Calculated properties

Calculations on an O atom (of a hydroxyl; neighbours Ga at 1.87 Å (which has 4 O), In at 2.14 Å (6 O); H at 1.022 Å; 1.02 Å from the defect) at interstitial H (charge +1; as a hydroxyl; nearest metals Ga at 2.3 Å, Zn at 2.5 Å, Zn at 2.7 Å, In at 2.8 Å and In at 3.5 Å) in amorphous InGaZnO4 (cooled at 270 K/ps) with LAK with a full core hole on r²SCAN geometries (remark: such values missed their lab check; a learned potential made the glass; includes a lasting rearrangement of the glass) yield an O K-edge XANES onset shift (same atom, with defect minus without) of 1.62 eV and an O K-edge absorption centroid shift relative to the same atom without the defect of 1.23 eV.